Simulation summary

Calculations on a N_i^0 center in Zr3CN2 (space group #2) (24-atom cell, μi = μi(pure element)) with DFT (r2SCAN) (remark: doubtful: it includes the strain energy of another functional's geometry) yield an E_form of 2.33 eV.

With PBE+D3(BJ), we obtain for InAgAu3(11-20) (space group #156) (4.6 Å thin film) a work function Φ of 4.68 eV.

Calculations on an I_i^0 center in Al2La2I (space group #194) (40-atom cell, μi = μi(pure element)) with r²SCAN+D3(BJ)-ATM (remark: doubtful) yield an E_form of 0.51 eV.

With DFT-PBE, we obtain for AuLiAsCl(010) (space group #59) (9.5 Å thin film) a computed band-gap energy of 0.00 eV.

Calculations on ordered Ga0.8Al0.2P (space group #119) with MACE-MPA-0+D3(BJ) (machine-learned potential) yield a min. optical phonon freq. at Γ (imag. as negative) of 72.29 cm^-1.

With WC, we obtain for ordered FeS0.5Te0.5 (space group #11) (remark: doubtful) an average DOS within approximately ±0.2 eV of the Fermi level of 0.565 states/eV per atom, a spin polarization near the Fermi level of 17.13 % and a highest spin magnetic moment among all atomic sites of 1.995 Bohr magnetons.

With PET-OMat-S (machine-learned potential), we obtain for the (11-20) surface of TiWCP (space group R3m) (7.8 Å film) a surface energy γ of 1.92 J m⁻².

With DFT-PBE, we obtain for HgZn2S3 (space group P63mc) a lattice constant a of 3.955 Å and a lattice parameter c of 19.71 Å.

With DFT (r2SCAN), we obtain for a two-dimensional structure of ordered NiSe0.5Te0.5 (space group #99) (thickness of 3 layers) an average DOS within approximately ±0.2 eV of the Fermi level of 0.997 states/eV per atom.

Calculations on ordered Rb0.75Na0.25LiO (space group #6) with DFT-PBEsol yield a density of 3.266 g/cm^3, an average nearest-neighbor distance ⟨dNN⟩ of 2.150 Å, a lattice constant a of 6.213 Å, a unit cell dimension b of 3.459 Å, a lattice parameter c of 8.783 Å and an angle between the a and c axes of the conventional cell of 91.79 degrees.

Calculations on a V_Al^0 center in Al2Ga2SiO8 (space group #12) (26-site supercell) with DFT-PBEsol yield an average outward displacement of the defect's nearest neighbors of 0.158 Å and a displacement d_max of the most displaced host atom of 0.242 Å.

With hybrid DFT (HSE06), we obtain for ZrK2F6 (space group #15) a computed band-gap energy of 8.10 eV.